crystal; symmetry; functional; computed Eg [eV]
monoclinic AlBrS; C2/m; HSE06+D3(BJ); 4.31